Calculated properties

1. TbFeSi [P4/nmm]: r2SCAN net magnetic moment excluding 4f moments 0.00 μB per formula unit